In₂AlGaTe₄ [I4̄2m] by r2SCAN+SOC → near-Fermi-level density of states (DOS, window half-width ≈ 0.2 eV) 0.140 states/eV per atom
Sb2OSe2 [Cmc21] by r2SCAN0+SOC → computed band gap Eg 1.31 eV
CrCu₅ [Cmmm] by PBEsol (remark: not the ground state) → volume per atom 11.8 Å³/atom
SrBi₂Al₂O₇ [R32] by MS-PBEl → conduction-band effective mass 0.92 m₀
CdHgZn₂Se₄ [P3m1] by DD-r2SCANH → computed minimum direct band gap 1.306 eV
PtNiSi₂ [P4mm] by RPA@r2SCAN → enthalpy of formation -0.40 eV per atom
K₂AgLiTeSe [I2₁2₁2₁] by AM05 → computed band gap Eg 1.24 eV
TiPtZn [P4/nmm] by PBEsol → near-Fermi-level density of states (DOS, window half-width ≈ 0.2 eV) 0.674 states/eV per atom, Drude ħω_p (rms average over x, y and z) 3.190 eV, Drude ħω_p (ab-plane component) 2.968 eV, free-carrier plasma energy in the c direction 3.592 eV, product of resistivity and electron mean free path, averaged over directions 16.69 10⁻¹⁶ Ω m², basal-plane resistivity scaling figure of merit (ρ0λ) 18.23 10⁻¹⁶ Ω m²